Computed values

We ran r2SCAN+rVV10 on a-As-S-Ge (32 at.% S and 31 at.% Ge, balance As) (remark: a learned potential made the glass) and found that its density (d) is 4.012 g/cc, its Young modulus is 33.2 GPa, its CN_avg is 2.97, its average nearest-neighbor bond length is 2.389 angstrom and its formation energy is -0.0643 eV per atom.

We ran r2SCAN with HSE06's shift on amorphous lanthanum silicon hafnium oxide (La$_{0.6}$Si$_{0.33}$Hf$_{0.07}$O$_{1.7}$) (remark: a learned potential made the glass) and found that its theoretical optical gap E$_{opt}$ from Tauc extrapolation is 5.75 eV and its refractive index n at λ = 633 nm is 1.901.

We ran r2SCAN+rVV10 on amorphous Si78P16Al6 oxide (remark: a learned potential made the glass) and found that its density (d) is 2.230 g/cc, its Young modulus is 65.6 GPa, its cation coordination number (mean) is 4.04, its average nearest-neighbor bond length is 1.619 angstrom and its formation energy is -2.86 eV per atom.

When amorphous tungsten lead tellurium oxide (W$_{0.4}$Pb$_{0.22}$Te$_{0.38}$O$_{2.18}$) is calculated with r2SCAN+rVV10 (remark: a learned potential made the glass), the density (d) is 6.542 g/cc, the Young modulus is 39.5 GPa, the cation coordination number (mean) is 5.01, the average nearest-neighbor bond length is 2.092 angstrom and the formation energy is -1.74 eV per atom.

We ran r2SCAN with HSE06's shift on glassy Si0.82Al0.18OxNy (N/(N+O) = 0.42) (remark: a learned potential made the glass) and found that its theoretical optical gap E$_{opt}$ from Tauc extrapolation is 5.50 eV and its refractive index n at λ = 633 nm is 1.729.

When amorphous niobium lanthanum aluminum oxide (Nb$_{0.39}$La$_{0.35}$Al$_{0.26}$O$_{1.89}$) is calculated with r2SCAN+rVV10 (remark: a learned potential made the glass), the density (d) is 5.049 g/cc, the Young modulus is 92.0 GPa, the cation coordination number (mean) is 6.09, the average nearest-neighbor bond length is 2.190 angstrom and the formation energy is -3.30 eV per atom.

We ran r2SCAN+rVV10 on amorphous tantalum aluminum titanium oxide (Ta$_{0.5}$Al$_{0.36}$Ti$_{0.14}$O$_{2.07}$) (remark: a learned potential made the glass) and found that its density (d) is 5.993 g/cc, its Young modulus is 112 GPa, its cation coordination number (mean) is 5.29, its average nearest-neighbor bond length is 1.911 angstrom and its formation energy is -3.10 eV per atom.

We ran r2SCAN with HSE06's shift on a-S-As-Ag (31 at.% As and 11 at.% Ag, balance S) (remark: a learned potential made the glass) and found that its refractive index n at λ = 1550 nm is 2.653.

When a-(Zr$_{0.3}$Hf$_{0.28}$Si$_{0.22}$Ti$_{0.2}$)O$_{2}$ is calculated with r2SCAN (remark: a learned potential made the glass), the static k value is 18.1.

We ran r2SCAN with HSE06's shift on amorphous As36Sb20In13S31 (remark: a learned potential made the glass; this method failed a lab check: Tauc gap, between like materials) and found that its theoretical optical gap E$_{opt}$ from Tauc extrapolation is 0.666 eV.

We ran r2SCAN on amorphous Co-Nb-B alloy (16 at.% Nb and 13 at.% B, balance Co) (remark: a learned potential made the glass) and found that its density (d) is 8.581 g/cc, its CN_avg is 12.2, its average nearest-neighbor bond length is 2.517 angstrom and its formation energy is 0.0219 eV per atom.

When amorphous aluminum lanthanum magnesium oxide (Al$_{0.39}$La$_{0.37}$Mg$_{0.24}$O$_{1.38}$) is calculated with r2SCAN (remark: a learned potential made the glass), the static k value is 14.8.